{"compound": "Ag3InGa2O6", "space_group": "C2/m, #12", "method": "PBEsol+D3(BJ)", "remark": "doubtful: it includes the strain energy of another functional's geometry", "energy of mixing from AgInO2 and AgGaO2 in the R-3m structure [meV/atom]": 11.45}